Simulation summary

- a-HfO₂ slab with 6.7 surface OH per nm², reaction C3H9Si* + H2 → C3H10Si + H* at a full inhibitor layer of (dimethylamino)trimethylsilane (bound by SiMe3(NMe2) + H* → SiC3H9* + C2H7N; 2.5 per nm²), 1.19 nm² supercell, gas pressure 10 Pa: transition-state theory on rev-vdW-DF2//r2SCAN+rVV10 (remark: r2SCAN+rVV10 missed its lab check on layers' densities and losses; one patch of a glass that a learned potential made; with estimated vibrations) log10 of the rate constant of the reaction from the adsorbed state in s⁻¹ (250 °C) -13.3
- bare (0001) face of ruthenium, reaction [C6H5N]H* + HfCp(NMe2)3 → [C6H5N]Hf(C5H5)(NMe2)2* + HNMe2 (HfCp(NMe2)3 = (cyclopentadienyl)tris(dimethylamido)hafnium) at a full inhibitor layer of aniline (bound by aniline → C6H6N* + ½ H2; 1.9 per nm²), 1.57 nm² supercell, gas pressure 10 Pa: transition-state theory on rev-vdW-DF2//r2SCAN+rVV10 (remark: not checked against measurements; with estimated vibrations) log10 of the rate constant of the reaction from the adsorbed state in s⁻¹ (250 °C) 2.7
- amorphous Al2O3 with 7.2 OH per nm², reaction O-H* + MoO2Cl2 → O-MoO2Cl* + HCl at a full inhibitor layer of aniline (bound by aniline + OH* → C6H6N* + H2O; 4.5 per nm²), 1.11 nm² cell, gas at 10 Pa: transition-state theory on HSE06-D3(BJ)//r2SCAN+rVV10 (remark: not checked against measurements; an unconfirmed saddle; one patch of a glass that a learned potential made; the slab has a lower form; with estimated vibrations) log10 of the rate constant of the reaction from the adsorbed state in s⁻¹ (400 °C) -3.6
- (0001) surface of β-Si₃N₄ with 6.0 OH and 6.0 NH groups per square nanometre, reaction BuSH → SBu* + H* (by S-H scission, opening one of the surface's Si-N bonds; BuSH = butanethiol), 1.50 nm² supercell, gas pressure 10 Pa: transition-state theory on rev-vdW-DF2//r2SCAN+rVV10 (remark: this method missed its lab check on sticking probabilities; a higher saddle may lie on the way; a lower path may exist; the slab has a lower form; with estimated vibrations) log10 of the rate constant of the reaction from the adsorbed state in s⁻¹ (250 °C) -10.9